Computed values

1. rhombohedral Cd2Zn3Ga3 in #155: DFT (PBEsol) formation energy per atom 0.10 eV atom⁻¹
2. hexagonal YZnSn in #194: DFT (PBEsol) electronic DOS in a window of about ±0.4 eV centered on the Fermi energy 0.208 states/eV per atom
3. trigonal BaFeRhO6 in #149, at 4.5 GPa: DFT-LDA electronic DOS in a window of about ±0.2 eV centered on the Fermi energy 0.314 states/eV per atom, spin polarisation in the vicinity of the Fermi level 17.68 %, maximum local spin moment 1.544 μ_B
4. triclinic C6H6In2F2Se4 in #2, at 1 GPa: HSE06+D3 average volume per atom 15.9 A^3/atom
5. hexagonal Cd4ScAlO7 in #194: DFT (PBEsol) m_e* 0.18 m_0
6. orthorhombic HfTa3V4 in #65, on the lattice of HfTa3Nb4: r2SCAN meta-GGA electronic DOS in a window of about ±0.2 eV centered on the Fermi energy 1.795 states/eV per atom
7. tetragonal CdSn4S2Te3 in #139, on the lattice of PbSn4S2Te3: r²SCAN+SOC calculated energy gap 0.00 eV
8. tetragonal ordered Si0.5Sn0.5 in #82, +0.8% biaxial strain in the (001) plane: DFT-LDA directionally averaged hole effective mass (harmonic mean) 0.085 m_0
9. monoclinic CaMg5ZnCu in #15: DFT-LDA (remark: doubtful: it includes the strain energy of another functional's geometry) formation energy per atom -0.07 eV atom⁻¹
10. CuIn5 in P4/mmm: r²SCAN+SOC (remark: doubtful) electronic DOS in a window of about ±0.2 eV centered on the Fermi energy 0.437 states/eV per atom
11. tetragonal Ti5Zn2Al in #139: BEEF-vdW electronic DOS in a window of about ±0.2 eV centered on the Fermi energy 1.087 states/eV per atom
12. orthorhombic Mo2InGaO8 in #44: DFT (PBEsol) average volume per atom 11.3 A^3/atom
13. tetragonal Co2NiAl in #123: HSE06 hybrid DFT (remark: doubtful: it relaxed to a cell whose proportions differ from the given one's by over 8%) average volume per atom 11.7 A^3/atom
14. rhombohedral GaAl3P3As in #160: HSE06 hybrid DFT calculated energy gap 1.98 eV
15. trigonal Hf2Sn3Te10 in #164, -2% biaxial strain in the (0001) plane: r²SCAN+D3(BJ) out-of-plane strain normal to (0001) 1.296 %
16. orthorhombic PdAu5Ag4 in #65: vdW-DF3-opt2 electronic DOS in a window of about ±0.2 eV centered on the Fermi energy 0.267 states/eV per atom